According to r²SCAN+rVV10, initially clean Ge(100)-p(2×2) with buckled dimers after adsorption of 4.7 Cl atoms per nm² (1.28 nm² slab cell) (remark: from a provisional projection) has a mean Cl-Ge ICOHP for added chlorine bonded to 1 Ge of -6.46 eV and an ICOBI bond index of the Cl–Ge bonds, averaged over added Cl with Ge coordination number 1 of 0.90.